Simulation summary

Crystal, Space group, Functional, Result
ThOI2, "R3m, rhombohedral", rVV10, mh* (harmonic average over directions) 0.495 mₑ; G_Hill 19.26 GPa; isotropic Young's modulus in the Voigt–Reuss–Hill (VRH) scheme 50.32 GPa; stiffness matrix element C11 129.8 GPa; stiffness matrix element C12 64.09 GPa
Hg2SeTe, "Fdd2, orthorhombic", r²SCAN, length of lattice vector a 9.038 Å; cell length b 9.040 Å; c-axis lattice parameter 12.74 Å; density 7.755 g/cm^3; average nearest-neighbor distance 2.731 Å; mean bond length at the Se site for 4-fold coordination 2.698 Å